Compound, Symmetry, System, Theory, Remark, Electron affinity [eV]
α-lithium aluminate, -, "(11-20) facet, slab thickness = 7.1 Å", revPBE, -, 2.15
pyrite-type ZnSe2, Pa-3, "(110) surface, 4.4 Å film", PBE0@PBE, -, 3.56
AsIn3P2, "P3m1, trigonal", "(11-20) facet, slab thickness = 6.3 Å", PBE+D3, -, 4.57
TlGaGe2Te2, R3m, "sheet, 1 layer", HSE, doubtful, 4.44
C6Ge5Si, "P31m, trigonal", "(10-10) facet, slab thickness = 14.3 Å", rVV10, -, 4.25
As2S2Se, -, 2D sheet, GGA-PBEsol, -, 3.77
AlAs (aluminum arsenide), -, "slab cut parallel to the (110) plane, approximately 10 Å thick, with Sb on the outermost As sites", HSE06+D3(BJ), -, 4.31
BiSbSnTe4, "R3m, rhombohedral", "2D sheet, 2 ML", LDA, doubtful, 4.62
ordered GeTe0.25Se0.75, -, 2D sheet, LDA, -, 3.53
NaBiS2, R-3m, "(11-20) surface, 4.0 Å film", HSE, -, 2.29
Cd2Se3Zn, "I-4m2, tetragonal", "(100) facet, slab thickness = 4.3 Å", PBE+D3(BJ), -, 3.56
BiSb3SeTe5, -, sheet, PBE+D4+SOC, -, 4.56
BiSbTe3, P2/m, "sheet, 1 layer", HSE, -, 4.17
Sc3InN4, C2/m, "(010) surface, 8.0 Å film", GGA-PBE, -, 3.33
wolframite-type magnesium tungstate, -, "(001) facet, slab thickness = 9.9 Å", GGA-PBEsol, -, 4.02
CsNbF6 (cesium hexafluoroniobate), "R-3, rhombohedral", "(11-20) facet, slab thickness = 12.0 Å", rSCAN, -, 4.06